First-principles data

Formula & Space group & Case & Functional & E$_{vac}$ − E$_{VBM}$ [eV] \\
\hline
Cs$_3$F$_2$Cl & P$\bar{3}$m1, no. 164 & (10$\bar{1}$0) surface plane, 15.2 Å thick film & r2SCAN meta-GGA & 5.67 \\